compound	case	functional	remark	result
La in place of Hf paired with a vacancy of O at the 180° domain wall on (010) in polar orthorhombic (Pca21) Hf0.5Zr0.5O2	with the tetragonal pattern reversed and the polar layers in register, which is locally Pbca, cations ordered in planes that alternate along c, charge +1, defect at (0, 0, 0) and (-0.25, -0.25, 0.25) of the non-polar parent's cell, 3-fold O site, one defect per 53 Å² of wall	r²SCAN+rVV10	not checked against measurements; uncorrected for its images' field, which can attract the wall; the defect changes its form as the wall passes	abs(ΔE) between the two domains 0.000 eV
an isolated pair of neutral Tc and Pt atoms	lowest electronic state found, relative to the separate atoms	scalar-relativistic r²SCAN	not checked against measurements; r2SCAN's free Tc atom has a configuration that isn't the lowest in CCSD(T); lacks spin-orbit coupling, which matters here	energy relative to the separated atoms at R = 1.8 Å 0.621 eV; energy relative to the separated atoms at R = 2 Å -3.144 eV; energy relative to the separated atoms at R = 2.2 Å -4.195 eV